ZrGa2-type Al2Ti by r2SCAN+rVV10 → average DOS within approximately ±0.2 eV of the Fermi level 0.402 states/eV per atom, orientationally averaged unscreened plasma frequency 3.561 eV, bulk resistivity × MFP, directional mean 19.48 10⁻¹⁶ Ω m²
La2AsTe [P4/mmm], on the lattice of La2AsSe by N12 → average DOS within approximately ±0.2 eV of the Fermi level 0.438 states/eV per atom, Fermi-surface average of vF 5.863 10⁵ m/s
tetragonal SnLa4Se3 [I4/mmm, tetragonal], uniaxially strained by +1.6% along [100], zero transverse strain by GGA-PBEsol → average DOS within approximately ±0.2 eV of the Fermi level 0.463 states/eV per atom, strain energy Es 3.658 meV atom⁻¹, uniaxial stress (+ tensile, − compressive) 2.409 GPa
Mg2Ti2Pd [I4/mmm] by OFR2 → average DOS within approximately ±0.2 eV of the Fermi level 1.125 states/eV per atom
hexagonal molybdenum monophosphide [P-6m2, hexagonal], +0.8% [1-100] uniaxial strain by rVV10 → average DOS within approximately ±0.2 eV of the Fermi level 0.440 states/eV per atom, Fermi-surface average of vF 5.637 10⁵ m/s, strain energy Es 0.772 meV atom⁻¹, uniaxial stress (+ tensile, − compressive) 2.073 GPa
tetragonal RuNb5 [P4/mmm, tetragonal], uniaxially strained by +1.6% along [100], zero transverse strain by r²SCAN → average DOS within approximately ±0.2 eV of the Fermi level 0.778 states/eV per atom, strain energy Es 3.866 meV atom⁻¹, uniaxial stress (+ tensile, − compressive) 4.534 GPa
orthorhombic PtIrMoW [Pmmm, orthorhombic] by GGA-PBEsol → average DOS within approximately ±0.2 eV of the Fermi level 0.605 states/eV per atom, Fermi-surface average of vF 4.848 10⁵ m/s, shear modulus (VRH average) 193.8 GPa, E_VRH 487.5 GPa, Poisson's ratio (Voigt–Reuss–Hill average) 0.258, longitudinal sound velocity vl (polycrystalline) 5.630 km/s
orthorhombic Zr3MgN [Pmmm, orthorhombic] by MN15-L → average DOS within approximately ±0.2 eV of the Fermi level 0.540 states/eV per atom
TiNb2MoN4 [Pmm2] by rev-vdW-DF2 → average DOS within approximately ±0.2 eV of the Fermi level 0.219 states/eV per atom
orthorhombic TiSc2O [Cmmm, orthorhombic] by GGA-PBEsol → average DOS within approximately ±0.2 eV of the Fermi level 0.788 states/eV per atom, Fermi-surface average of vF 2.713 10⁵ m/s, orientationally averaged unscreened plasma frequency 3.422 eV, bulk resistivity × MFP, directional mean 13.13 10⁻¹⁶ Ω m²
GaAl2N2P [P3m1] by r²SCAN → average DOS within approximately ±0.2 eV of the Fermi level 0.059 states/eV per atom, ab-plane unscreened plasma frequency 1.739 eV, bulk resistivity × MFP, directional mean 96.81 10⁻¹⁶ Ω m², ρλ figure of merit for basal-plane transport 74.41 10⁻¹⁶ Ω m²
monoclinic SnHfSe2Te2 [C2/m, monoclinic], (100) biaxial strain, ε = +2% by rev-vdW-DF2 → average DOS within approximately ±0.2 eV of the Fermi level 0.486 states/eV per atom, strain energy Es 2.614 meV atom⁻¹, mean biaxial stress (tension positive) 0.881 GPa
monoclinic MnIrTe4 [P2/m, monoclinic] by DFT-LDA → average DOS within approximately ±0.2 eV of the Fermi level 0.561 states/eV per atom, spin polarization around the Fermi energy -16.65 %, largest atomic spin magnetic moment 3.041 μ_B
tetragonal InNi3 [I4/mmm, tetragonal] by HSE → average DOS within approximately ±0.2 eV of the Fermi level 0.477 states/eV per atom, Fermi-surface average of vF 4.907 10⁵ m/s, shear modulus (VRH average) 53.21 GPa, E_VRH 144.2 GPa, elastic tensor component C11 228.3 GPa, elastic tensor component C12 111.0 GPa
LaTiSi [P4/nmm] by LAK → average DOS within approximately ±0.2 eV of the Fermi level 1.202 states/eV per atom
MgHf2C [R3m] by vdW-DF2 → average DOS within approximately ±0.2 eV of the Fermi level 0.650 states/eV per atom, Fermi-surface average of vF 3.279 10⁵ m/s